Task: estimate the r²SCAN+rVV10 result for PbN2I2 in C2/m.
Answer: EFG V_zz (I) 1.63 ×10²¹ V/m², (V_xx − V_yy)/V_zz at the I site 0.24, I quadrupolar coupling constant C_Q (absolute value) 27.1 MHz and highest-frequency I NQR line 8.05 MHz

Task: estimate the DFT (r2SCAN) result for Pt2BiO6 in P-31m.
Answer: (ρλ)_max (worst transport axis) 44.3 ×10⁻¹⁶ Ω m²

Task: estimate the DFT (r2SCAN) result for ordered Zr0.5Ti1.5InN in P3m1.
Answer: average interband ε₂ between 800 and 2500 nm 32

Q: What does r²SCAN+rVV10 shifted to the HSE06 gap give for KCsGeSeS2 in C2/m?
A: The index of refraction along b at a wavelength of 589 nm is 1.97, the n(589 nm) nearly ⊥ bc is 2.10 and the principal index of refraction at λ = 589 nm with vibration direction 10° from c is 2.16.

Q: What does DFT (r2SCAN) give for the 151Eu Mössbauer spectrum of EuMgPb in Pnma?
A: The δ(Eu) relative to EuF3 is -10.3 mm/s, the e²qQ for Eu is 5.72 mm/s, the EFG V_zz (Eu) is 4.55 ×10²¹ V/m² and the (V_xx − V_yy)/V_zz at the Eu site is 0.38.

Q: What does r²SCAN+U shifted to the HSE06 gap give for CoCaF4 in I4_1/a?
A: The direct optical absorption onset E_onset at 1 μm⁻¹ is 5.90 eV, the calculated absorption onset energy minus bandgap is 0.02 eV, the direct optical absorption onset E_onset at 10 μm⁻¹ is 7.34 eV, the absorption coefficient at 589 nm from direct transitions is 0.00 per μm and the maximum theoretical PV efficiency for a 0.5-micrometer-thick absorber (direct absorption only) is 0.0 %.

Task: estimate the DFT (r2SCAN) result for Hf3Mn2Ga4 in C2/m.
Answer: occupation n_4p per Ga atom 2.5 and occupied Ga 4p band center relative to the Fermi level -3.28 eV

Task: estimate the r²SCAN+U result for BaAgCoF6 in P1.
Answer: 44 component of the elastic stiffness tensor in Voigt notation 26.1 GPa, 55 component of the elastic stiffness tensor in Voigt notation 17.4 GPa, 66 component of the elastic stiffness tensor in Voigt notation 18.1 GPa, 14 component of the elastic stiffness tensor in Voigt notation 1.0 GPa, 15 component of the elastic stiffness tensor in Voigt notation -0.2 GPa and 16 component of the elastic stiffness tensor in Voigt notation -2.1 GPa